Simulation summary

Calculations on the band of the antisymmetric deformation of CH3 bonded to Si (2 modes per cell) at the reacting site after the step SiH3CH3(g) → SiH2CH3* + H* (at the two atoms of one dimer (bare Ge and bare Ge)) on clean 2×1-reconstructed Ge(001) surface (lateral cell size 2.6 nm²) with DFT-PBEsol (remark: the product may have lower forms) yield an intensity-weighted ⟨ν̃_harm⟩ of 1373 cm^-1.

With optB88-vdW//rev-vdW-DF2, we obtain for dissociation of adsorbed SiBr3N(CH3)2 into SiBr2N(CH3)2* and Br* on Si-terminated Mo5Si3(110) (remark: the same calculation in rev-vdW-DF2 missed its lab check) a reaction barrier measured from the adsorbed reactant of 0.37 eV and a transition-state energy referenced to the vapour-phase reactant of -0.45 eV.